Simulation summary

| Compound | Space group | Theory | Remark | Result |
|---|---|---|---|---|
| MnIn(BO3)2 | P-1 | r2SCAN+U | - | rms displacement at 298 K (B, a) 0.063 Å; rms displacement at 298 K (B, b) 0.065 Å; rms displacement at 298 K (B, c) 0.073 Å; rms displacement at 298 K (O, a) 0.068 Å; rms displacement at 298 K (O, b) 0.070 Å; rms displacement at 298 K (O, c) 0.084 Å |
| Zn<sub>2</sub>In<sub>2</sub>S<sub>5</sub> | P6<sub>3</sub>mc, #186 | r2SCAN+SOC | The undoped crystal's own electrons and holes change the coefficient by 10 μV/K or more up to 10¹⁹ per cm³ at 600 K and up to 10¹⁹ at 900 K, and the second set's often at heavier doping and lower temperature too. Those values, of which some even have their sign reversed, hang on the gap, and on giving electrons and holes the same relaxation time. r2SCAN usually makes a gap too narrow. HSE06 gives these bands a gap of 0.85 eV | undoped Seebeck coefficient with scattering by density of states (300 K) -616 μV/K; undoped Seebeck coefficient with scattering by density of states (600 K) -320 μV/K; undoped Seebeck coefficient with scattering by density of states (900 K) -218 μV/K |
| ZnC<sub>6</sub>H<sub>2</sub>O<sub>4</sub>N<sub>2</sub>·2H<sub>2</sub>O | P-1, #2 | r2SCAN+rVV10 | - | rms displacement along one axis at 0 K (Zn) 0.048 Å; rms displacement along one axis at 0 K (C) 0.058 Å; rms displacement along one axis at 0 K (O) 0.070 Å; rms displacement along one axis at 0 K (N) 0.058 Å; rms displacement along one axis at 0 K (H) 0.133 Å |
| BaSrAs2 | P-62m | r2SCAN+rVV10 and r2SCAN | - | strongest infrared line 112 cm-1; strongest infrared line's intensity 209 km/mol; total infrared intensity 626 km/mol; highest polar longitudinal frequency 183 cm-1 |